r²SCAN+D3(BJ)-ATM predicts that platinum substituting for vanadium (Pt_V) in L10 VIr (P4/mmm) (1 out of 16) has a substitution energy of 0.3 eV. mBEEF gives oxygen substituting for selenium (OSe) in orthorhombic germanium monoselenide (1 out of 16) (remark: doubtful: it includes the strain energy of another functional's geometry) a substitution energy of -1.6 eV. PET-MAD-S 1.6 (machine-learned potential) predicts that calcium substituting for strontium (CaSr) in SrZn2Al6 (P4/mmm) (1 out of 4) has a substitution energy of -0.1 eV. r²SCAN+SOC predicts that indium substituting for magnesium (InMg) in ordered Mg0.25Hg0.75S (P-43m) (1 out of 4) has a substitution energy of 2.0 eV. HSE06 hybrid DFT gives silver substituting for manganese (AgMn) (next to 6 Al and 6 Mn) in gamma2-Mn5Al8 (R3m) (1 out of 10) (remark: doubtful: it includes the strain energy of another functional's geometry) a substitution energy of -0.4 eV. PET-OMat-S (machine-learned potential) predicts that bismuth substituting for tellurium (BiTe) in Cs2TeO3 (cesium tellurite) (P3) (1 out of 6) has a substitution energy of 1.9 eV. DFT (PBEsol) gives Sb substituting for P (next to 4 N) in P4N6O (Pnnm) (1 in 16) a substitution energy of 4.3 eV. r²SCAN+rVV10 gives copper substituting for iridium (CuIr) (site 1 of 3) in La2TiIr4Ge3 (C222) (1 out of 12) a substitution energy of 1.2 eV. DFT (PBEsol) gives tin substituting for indium (SnIn) (site 2 of 2) in YSc3In2N6 (Pm) (1 out of 4) a substitution energy of 0.6 eV. HSE06 hybrid DFT predicts that phosphorus substituting for selenium (PSe) (next to 4 Hg) in MgHg3Se2Te2 (Pmm2) (1 out of 8) has a substitution energy of 1.6 eV. PET-MAD-S 1.6 (machine-learned potential) predicts that sulfur substituting for tellurium (STe) (site 3 of 3) in Y8Sb3Te4 (C2/m) (1 out of 8) has a substitution energy of -1.2 eV. HSE06 hybrid DFT gives scandium substituting for cobalt (ScCo) in CoSn2 (cobalt distannide) (I4/mcm) (1 out of 8) a substitution energy of -0.7 eV. rMS-RPBEl gives cadmium substituting for aluminum (CdAl) in La4AlSn3 (Pmm2) (1 out of 4) (remark: doubtful: it includes the strain energy of another functional's geometry) a substitution energy of 0.2 eV. PET-OMat-S (machine-learned potential) gives arsenic substituting for silicon (AsSi) (8-fold site) in Nb5Si4 (P63/mcm) (1 out of 16) a substitution energy of 0.6 eV. WC predicts that strontium substituting for indium (SrIn) in ZB indium(III) arsenide (1 out of 16) (remark: doubtful: it includes the strain energy of another functional's geometry) has a substitution energy of 0.0 eV. HSE06 hybrid DFT gives Al substituting for Zn in Mg5AgZn2 (Fmmm) (1 in 8) (remark: doubtful: it includes the strain energy of another functional's geometry) a substitution energy of 0.4 eV.